Computed values

OH-terminated SiO₂(101) (α-cristobalite, single silanols, 4.9 OH nm⁻²), etch step (*O)SiCl3 + HCl(g) + H2O(g) → *OH + H2O(g) + SiCl4(g) (HCl breaking the last Si-O back bond, with H2O as the proton's relay; once the site has reacted with 2 HCl), 1.63 nm² cell by RPBE//r²SCAN+rVV10 (remark: r2SCAN+rVV10 missed its lab check on barriers; a higher saddle may lie on the way; a proton is already shared or passed in the adsorbed state; other bonds change too; the saddle covers only a later part of the step; the saddle covers only part of the step) => activation barrier (from the adsorbed state) 2.36 eV, overall barrier (largest rise from any state to a later one, desorption included) 2.36 eV
Si(100)-(2×1) slab fully Cl-capped at the dimers, one Cl per dimer atom, etch step (*Si)2(*SiCl)SiCl + H(g) → (*Si)(*SiCl)SiHCl + *Si• (H• breaking the Si-Si back bond), 1.18 nm² cell by HSE06-D3(BJ)//r²SCAN+rVV10 with a CCSD(T) cluster correction (remark: this method missed its lab check on barriers; semilocal DFT tends to lower or remove radicals' barriers; the saddle may be that of another motion) => activation barrier (from the adsorbed state) 0.03 eV, transition-state energy (relative to the separated reactants) 0.01 eV, reverse barrier 0.82 eV, overall barrier (largest rise from any state to a later one) 0.03 eV
β-Si₃N₄(0001) functionalized with 6.0 NH₂ and 6.0 NH per square nanometer, reaction Ga-N-H* + SiH2Cl2 → Ga-N-SiH2Cl* + HCl (next cycle's ligand exchange; following N-H* + GaMe3 → N-GaMe2* + CH4 and then N-GaMe2* + NH3 → N-GaMe(NH2)* + CH4 and then N-GaMe(NH2)* + NH3 → N-Ga(NH2)2* + CH4; the grafted Ga is bonded to one N and one NH2 of the surface), 1.50 nm² cell by RPBE//r²SCAN+rVV10 (remark: r2SCAN+rVV10 missed its lab check on barriers; a higher saddle may lie on the way) => activation barrier (from the adsorbed state) 0.84 eV, transition-state energy (relative to the separated reactants) 0.25 eV, reverse barrier (from an intermediate) 0.74 eV, overall barrier (largest rise from any state to a later one, desorption included) 0.86 eV
OH/H-terminated Ge(100)-(2×1) (one of each per dimer, all OH on one side of the row), etch step (*Ge)2(*GeH)Ge(OH) + H2O(g) → (*Ge)2Ge(OH)2 + *GeH2 (H2O breaking the Ge-Ge dimer bond), at the Ge that starts bonded to O at 1.80, Ge at 2.44, Ge at 2.45 and Ge at 2.51 Å, whose 2.51 Å bond breaks, 1.28 nm² cell by HSE06-D3(BJ)//r²SCAN+rVV10 (remark: r2SCAN+rVV10 missed its lab check on barriers) => activation barrier (from the adsorbed state) 1.29 eV, transition-state energy (relative to the separated reactants) 0.67 eV, reverse barrier 0.75 eV